{"formula": "CrTl2KBr6", "sg": "R-3", "xc": "r2SCAN+U+rVV10", "hole effective mass in the ab plane [m₀]": 1.4, "effective mass of holes in the c direction [m₀]": 2.5}
{"formula": "ordered Rb0.5Li0.5Cl", "sg": "Cmcm", "xc": "r2SCAN+rVV10", "density of states effective mass for electrons [m₀]": 0.45, "effective density of states in the conduction band at room temperature [per cm³]": 7.6e+18, "spacing of the two lowest CBs [eV]": 1.43, "m_h* [m₀]": 1.8, "density of states effective mass of holes [m₀]": 7.2, "300 K effective density of valence-band states N_V [per cm³]": 4.9e+20}
{"formula": "SnZr2N", "sg": "P63/mmc", "xc": "DFT-r2SCAN", "bulk resistivity times mean free path along the axis where the product is largest [×10⁻¹⁶ Ω m²]": 32.5}
{"formula": "Y2GeBr2", "sg": "R-3m", "xc": "r2SCAN+rVV10", "E(VB) − E(VB−1) [eV]": 0.00}
{"formula": "Sn6Ti10Si", "sg": "P-31m", "xc": "DFT-r2SCAN", "nearest-neighbour Ti–Si distance [angstrom]": 2.50, "Ti–Ti nearest-neighbor distance [angstrom]": 2.76, "nearest-neighbour Ti–Sn distance [angstrom]": 2.79}
{"formula": "Pt5PdNi6", "sg": "Immm", "xc": "DFT-r2SCAN", "bulk resistivity times mean free path along the axis where the product is largest [×10⁻¹⁶ Ω m²]": 7.15, "transport spin polarisation [%]": 20}
{"formula": "Pt2MgSi", "sg": "Cmcm", "xc": "DFT-r2SCAN", "heat of formation [eV per atom]": -0.83}
{"formula": "RhSr2N", "sg": "P4/mmm", "xc": "r2SCAN+rVV10", "electric field gradient V_zz at N [×10²¹ V/m²]": -3.61, "N quadrupolar asymmetry parameter η_Q": 0.00, "unsigned quadrupole coupling constant (QCC) of N [MHz]": 1.79, "highest N NQR frequency [MHz]": 1.34}